| Formula | Symmetry | Case | Theory | Remark | Result |
|---|---|---|---|---|---|
| beta-RuP4 | P-1 | neutral P vacancy (site 2 of 6), 30-atom cell | PBE+rVV10L | doubtful: the moment doesn't fit the electron count, so bands are partly filled on this k-mesh | net magnetic moment of the simulation cell (spin only) 0.692 μB; highest spin magnetic moment among all atomic sites 0.097 μB |
| Sn2PbSi5 | Pm | - | PBE | - | mean nearest-neighbour (NN) distance of silicon for a coordination number of 4 2.559 Å; mean nearest-neighbour (NN) distance of lead for a coordination number of 4 2.663 Å |
| lanthanum polyphosphate | C2221 | N substitutional on O (NO) (site 4 of 5), 1 out of 18 | PBEsol | doubtful: differences from other cells or methods may come from unequal k-meshes, smearings or other settings | highest spin magnetic moment among all atomic sites 0.279 μB |
| NbSiC2 (11-20) surface | R3m | 9.6 Å thick film | r2SCAN | - | vacuum work function 3.9 eV |
| CaMgSnPBr3 | Pmmm | - | PBEsol | doubtful: the cell and its end members may not have kept one structure | ΔH_mix relative to Mg2SnPBr3 (P4/mmm) and Ca2SnPBr3 (P4/mmm) 11.46 meV per atom |
| SrNiO2 | Cmcm | (001) surface, 5.6 Å film | PBEsol | - | nearest-neighbor distance averaged over all atoms 2.010 Å; film thickness (nucleus to nucleus) 3.805 Å; closest atom–atom distance 1.805 Å |
| WC-type niobium(III) nitride | - | Ta substitutional on Nb (TaNb), 12.5% Ta-doped | r2SCAN | - | electronic density of states near the Fermi level (within about 0.4 eV) 0.092 states/eV per atom |
| SnSSe | P21/m | sheet, 3 layers | LDA | - | conduction band minimum below the vacuum level 5.6 eV |